Calculated properties

Calculations on rhombohedral Sr2AgO2Br (space group R-3m, no. 166) with r2SCAN+rVV10 yield a net magnetic moment of 0.00 μB/atom.

Calculations on LiSc2Re (space group Fm-3m) with r²SCAN yield a net magnetic moment of 0.00 μB/atom.

Calculations on cubic La3PbO (space group Pm-3m, no. 221) with r2SCAN+rVV10 yield a net magnetic moment of 0.00 μB/atom.

With r²SCAN, we obtain for cubic Zn16S15F (space group I-43m, no. 217) a net magnetic moment of 0.00 μB/atom.

With r2SCAN+rVV10, we obtain for trigonal SrAlGeH (space group P3m1, no. 156) a net magnetic moment of 0.00 μB/atom.

With r2SCAN+rVV10, we obtain for trigonal YAlCl (space group P-3m1, no. 164) a net magnetic moment of 0.00 μB/atom.

With HSE, we obtain for CuMg26O27 (space group I4/mmm) a net magnetic moment of 0.02 μB/atom.

Calculations on Cu26Au (space group Fm-3m) with r²SCAN yield a net magnetic moment of 0.00 μB/atom.

Calculations on tetragonal Ca15CrS16 (space group I4/mmm, no. 139) with r²SCAN (remark: the magnetic order is undecided) yield a net magnetic moment of 0.12 μB/atom.

Calculations on tetragonal TaBO4 (space group I41/amd, no. 141) with r²SCAN yield a net magnetic moment of 0.00 μB/atom.